| Compound | Symmetry | Theory | Remark | Result |
|---|---|---|---|---|
| La$_3$BiCu$_2$O$_8$ | P4mm | r²SCAN | - | stiffness matrix element C$_{11}$ 236 GPa; stiffness matrix element C$_{12}$ 141 GPa; stiffness matrix element C$_{13}$ 72.6 GPa; stiffness matrix element C$_{33}$ 203 GPa; stiffness matrix element C$_{44}$ 37.7 GPa; stiffness matrix element C$_{66}$ 107 GPa |
| Sr$_6$Nb$_2$O$_{11}$ | P1 | r²SCAN | - | stiffness matrix element C$_{11}$ 152 GPa; stiffness matrix element C$_{12}$ 67.2 GPa; stiffness matrix element C$_{13}$ 61.9 GPa; stiffness matrix element C$_{22}$ 160 GPa; stiffness matrix element C$_{23}$ 62.6 GPa; stiffness matrix element C$_{33}$ 203 GPa |
| Cu$_6$SnSi | Pmm2 | r²SCAN | - | stiffness matrix element C$_{11}$ 241 GPa; stiffness matrix element C$_{12}$ 118 GPa; stiffness matrix element C$_{13}$ 106 GPa; stiffness matrix element C$_{22}$ 160 GPa; stiffness matrix element C$_{23}$ 113 GPa; stiffness matrix element C$_{33}$ 196 GPa |
| AgAs$_2$O$_6$ | C2/c | r²SCAN | elastically unstable | stiffness matrix element C$_{46}$ -8.3 GPa |
| Mg$_3$ZrAu$_4$ | P4/mmm | r²SCAN | - | stiffness matrix element C$_{11}$ 125 GPa; stiffness matrix element C$_{12}$ 85.3 GPa; stiffness matrix element C$_{13}$ 90.3 GPa; stiffness matrix element C$_{33}$ 124 GPa; stiffness matrix element C$_{44}$ 61.2 GPa; stiffness matrix element C$_{66}$ 53.6 GPa |
| trititanium pentoxide | P1 | r2SCAN+U | - | stiffness matrix element C$_{24}$ -8.2 GPa; stiffness matrix element C$_{25}$ -0.3 GPa; stiffness matrix element C$_{26}$ 4.6 GPa; stiffness matrix element C$_{34}$ 0.4 GPa; stiffness matrix element C$_{35}$ -0.2 GPa; stiffness matrix element C$_{36}$ 0.1 GPa |
| La$_4$SnTe$_2$Se | P2/m | r2SCAN+rVV10 | - | stiffness matrix element C$_{46}$ 22.7 GPa |
| La$_4$N$_2$Se$_3$ | C2/m | r2SCAN+rVV10 | - | stiffness matrix element C$_{11}$ 92.4 GPa; stiffness matrix element C$_{12}$ 46.3 GPa; stiffness matrix element C$_{13}$ 34.9 GPa; stiffness matrix element C$_{22}$ 118 GPa; stiffness matrix element C$_{23}$ 29.8 GPa; stiffness matrix element C$_{33}$ 98.1 GPa |
| Ni3Cu4 | I4/mmm | r²SCAN | - | stiffness matrix element C$_{11}$ 311 GPa; stiffness matrix element C$_{12}$ 90.8 GPa; stiffness matrix element C$_{13}$ 161 GPa; stiffness matrix element C$_{33}$ 235 GPa; stiffness matrix element C$_{44}$ 110 GPa; stiffness matrix element C$_{66}$ 42.9 GPa |
| Y$_6$SbAs$_2$Te$_3$ | C2/m | r2SCAN+rVV10 | - | stiffness matrix element C$_{46}$ -10.0 GPa |
| ZnMnInS$_4$ | Imma | r²SCAN | - | stiffness matrix element C$_{44}$ 45.8 GPa; stiffness matrix element C$_{55}$ 43.5 GPa; stiffness matrix element C$_{66}$ 2.6 GPa |
| AgTeO$_3$ | P2$_1$/m | r²SCAN | - | stiffness matrix element C$_{44}$ 24.2 GPa; stiffness matrix element C$_{55}$ 28.7 GPa; stiffness matrix element C$_{66}$ 47.1 GPa; stiffness matrix element C$_{15}$ -4.5 GPa; stiffness matrix element C$_{25}$ -5.8 GPa; stiffness matrix element C$_{35}$ -9.5 GPa |
| PrY3S6 | P21/m | r²SCAN | - | stiffness matrix element C$_{46}$ -0.1 GPa |
| Zr$_{12}$AgZn$_3$ | P4/mmm | r²SCAN | - | stiffness matrix element C$_{11}$ 141 GPa; stiffness matrix element C$_{12}$ 75.2 GPa; stiffness matrix element C$_{13}$ 75.8 GPa; stiffness matrix element C$_{33}$ 142 GPa; stiffness matrix element C$_{44}$ 45.4 GPa; stiffness matrix element C$_{66}$ 50.4 GPa |
| LaZrF7 | P21 | r²SCAN | - | stiffness matrix element C$_{11}$ 76.2 GPa; stiffness matrix element C$_{12}$ 46.7 GPa; stiffness matrix element C$_{13}$ 24.6 GPa; stiffness matrix element C$_{22}$ 49.9 GPa; stiffness matrix element C$_{23}$ 15.3 GPa; stiffness matrix element C$_{33}$ 109 GPa |
| LaCoIn5 | P4/mmm | r²SCAN | - | stiffness matrix element C$_{11}$ 117 GPa; stiffness matrix element C$_{12}$ 34.0 GPa; stiffness matrix element C$_{13}$ 38.5 GPa; stiffness matrix element C$_{33}$ 121 GPa; stiffness matrix element C$_{44}$ 31.2 GPa; stiffness matrix element C$_{66}$ 45.5 GPa |
| Ba$_3$Au$_4$P$_2$ | C2/m | r2SCAN+rVV10 | - | stiffness matrix element C$_{46}$ -2.1 GPa |
| Sc$_4$Mg$_3$Pt | P4/mmm | r²SCAN | - | stiffness matrix element C$_{11}$ 104 GPa; stiffness matrix element C$_{12}$ 50.6 GPa; stiffness matrix element C$_{13}$ 54.1 GPa; stiffness matrix element C$_{33}$ 61.7 GPa; stiffness matrix element C$_{44}$ 52.5 GPa; stiffness matrix element C$_{66}$ 47.5 GPa |
| CsHS$_2$O$_7$ | P$\bar{1}$ | r²SCAN | - | stiffness matrix element C$_{44}$ 4.9 GPa; stiffness matrix element C$_{55}$ 5.5 GPa; stiffness matrix element C$_{66}$ 7.3 GPa; stiffness matrix element C$_{14}$ -3.0 GPa; stiffness matrix element C$_{15}$ -0.6 GPa; stiffness matrix element C$_{16}$ 1.0 GPa |
| KB3H8 | P21/m | r²SCAN | - | stiffness matrix element C$_{46}$ -1.5 GPa |
| Mn$_3$O$_4$F$_2$ | P2$_1$/c | r2SCAN+U | - | stiffness matrix element C$_{44}$ 89.9 GPa; stiffness matrix element C$_{55}$ 78.0 GPa; stiffness matrix element C$_{66}$ 109 GPa; stiffness matrix element C$_{15}$ 33.9 GPa; stiffness matrix element C$_{25}$ -8.3 GPa; stiffness matrix element C$_{35}$ 49.4 GPa |
| NaMgCl$_3$ | R$\bar{3}$ | r²SCAN | - | stiffness matrix element C$_{11}$ 55.8 GPa; stiffness matrix element C$_{12}$ 23.8 GPa; stiffness matrix element C$_{13}$ 19.8 GPa; stiffness matrix element C$_{33}$ 46.8 GPa; stiffness matrix element C$_{44}$ 14.5 GPa; stiffness matrix element C$_{14}$ -0.5 GPa |
| Y$_2$Pt$_2$Ag | P4/mbm | r²SCAN | - | stiffness matrix element C$_{11}$ 137 GPa; stiffness matrix element C$_{12}$ 92.0 GPa; stiffness matrix element C$_{13}$ 86.5 GPa; stiffness matrix element C$_{33}$ 147 GPa; stiffness matrix element C$_{44}$ 43.5 GPa; stiffness matrix element C$_{66}$ 43.7 GPa |
| La$_5$Mg$_4$Zn$_4$ | I4/m | r²SCAN | - | stiffness matrix element C$_{11}$ 56.8 GPa; stiffness matrix element C$_{12}$ 42.1 GPa; stiffness matrix element C$_{13}$ 29.0 GPa; stiffness matrix element C$_{33}$ 65.5 GPa; stiffness matrix element C$_{44}$ 27.4 GPa; stiffness matrix element C$_{66}$ 22.9 GPa |
| C$_{12}$H$_{17}$ClFNO | P2$_1$ | r2SCAN+rVV10 | - | stiffness matrix element C$_{46}$ 0.9 GPa |
| Sr$_4$CaAl$_9$ | R$\bar{3}$m | r²SCAN | - | stiffness matrix element C$_{11}$ 98.7 GPa; stiffness matrix element C$_{12}$ 20.5 GPa; stiffness matrix element C$_{13}$ 21.0 GPa; stiffness matrix element C$_{33}$ 95.8 GPa; stiffness matrix element C$_{44}$ 29.5 GPa; stiffness matrix element C$_{14}$ 9.6 GPa |
| AuRhSnSe$_3$ | Cmcm | r²SCAN | - | stiffness matrix element C$_{11}$ 107 GPa; stiffness matrix element C$_{12}$ 52.0 GPa; stiffness matrix element C$_{13}$ 42.7 GPa; stiffness matrix element C$_{22}$ 76.9 GPa; stiffness matrix element C$_{23}$ 80.8 GPa; stiffness matrix element C$_{33}$ 149 GPa |
| Na3Ca2TaO6 | Fddd | r²SCAN | - | stiffness matrix element C$_{11}$ 160 GPa; stiffness matrix element C$_{12}$ 63.6 GPa; stiffness matrix element C$_{13}$ 42.9 GPa; stiffness matrix element C$_{22}$ 148 GPa; stiffness matrix element C$_{23}$ 55.2 GPa; stiffness matrix element C$_{33}$ 212 GPa |
| V$_4$Pd | Fmmm | r²SCAN | - | stiffness matrix element C$_{11}$ 249 GPa; stiffness matrix element C$_{12}$ 154 GPa; stiffness matrix element C$_{13}$ 179 GPa; stiffness matrix element C$_{22}$ 291 GPa; stiffness matrix element C$_{23}$ 154 GPa; stiffness matrix element C$_{33}$ 280 GPa |
| CaY$_3$Zr$_2$N$_6$ | C2/m | r²SCAN | - | stiffness matrix element C$_{11}$ 364 GPa; stiffness matrix element C$_{12}$ 89.0 GPa; stiffness matrix element C$_{13}$ 94.3 GPa; stiffness matrix element C$_{22}$ 370 GPa; stiffness matrix element C$_{23}$ 96.5 GPa; stiffness matrix element C$_{33}$ 362 GPa |
| La$_2$Mg$_3$Ag | Pmm2 | r²SCAN | - | stiffness matrix element C$_{44}$ 23.6 GPa; stiffness matrix element C$_{55}$ 17.6 GPa; stiffness matrix element C$_{66}$ 17.7 GPa |
| SnBSe3 | P1 | r2SCAN+rVV10 | - | stiffness matrix element C$_{44}$ 8.8 GPa; stiffness matrix element C$_{55}$ 17.0 GPa; stiffness matrix element C$_{66}$ 15.4 GPa; stiffness matrix element C$_{14}$ -2.8 GPa; stiffness matrix element C$_{15}$ 3.9 GPa; stiffness matrix element C$_{16}$ 13.7 GPa |